With SCAN+rVV10, we obtain for the (001) IrYO$_{4}$ surface [#14] (3.6 Å slab) an EA of 4.4 eV. With DFT-r2SCAN, we obtain for the (0001) surface of MgMn2F6 [R-3] (20.3 Å film) (remark: doubtful: the cell's symmetry or starting geometry may have kept it from a lower structure) an EA of 4.2 eV. Calculations on a freestanding sheet of YBr$_{3}$ with DFT-r2SCAN yield an EA of 3.3 eV. Calculations on a sheet of Hf4PtS10 [C2/m] (2 layers) with N12-SX yield an EA of 4.6 eV. With rev-vdW-DF2, we obtain for a sheet of VOF2 [Imm2] (1 layer) an EA of 6.2 eV. Calculations on the (010) VHfO$_{4}$ surface [#13] (5.1 Å slab) with r²SCAN+D3(BJ)-ATM yield an EA of 4.9 eV. Calculations on the (100) RuCs$_{2}$O$_{2}$Cl$_{4}$ surface [#139] (7.2 Å slab) with HISS+SOC yield an EA of 4.4 eV. With optPBE-vdW, we obtain for the (001) PdRb$_{2}$H$_{2}$ surface [#139] (12.7 Å slab) an EA of 1.5 eV. With DFT-r2SCAN, we obtain for the (010) HgPbBaO$_{2}$Br$_{2}$ surface [#8] (8.2 Å slab) an EA of 2.2 eV. Calculations on a freestanding sheet of ordered Hf$_{0.6}$Ti$_{0.4}$S$_{2}$ [#12] (2-layer stack) with BEEF-vdW yield an EA of 5.9 eV. Calculations on the (010) Sn$_{5}$SrTe$_{6}$ surface [#12] (20.2 Å slab) with HISS yield an EA of 4.4 eV. Calculations on the (11$\bar{2}$0) AuLaO surface [#166] (6.1 Å slab) with vdW-DF2 yield an EA of 2.8 eV. Calculations on the (001) CuBaAs surface [#198] (6.6 Å slab) with DFT (LDA) yield an EA of 2.5 eV. With r²SCAN+rVV10, we obtain for the (001) scheelite-type MoCaO$_{4}$ surface [#88] (5.7 Å slab) an EA of 3.6 eV. Calculations on the (010) LiSeAsS surface [#8] (5.3 Å slab) with HSEsol yield an EA of 3.9 eV. Calculations on a Sb-on-S substitution (Sb$_{\mathrm{S}}$) (site 1 of 2) in a sheet of TiS$_{2}$I$_{2}$ (site fraction 1/12) with optPBE-vdW (remark: doubtful) yield an EA of 5.2 eV.